| crystal | space group | theory | net spin moment [μ_B/atom] |
|---|---|---|---|
| O3TlV | Pnma | r²SCAN+U+rVV10 | 0.00 |
| CsGe2Pt2 | Imma | r2SCAN | 0.00 |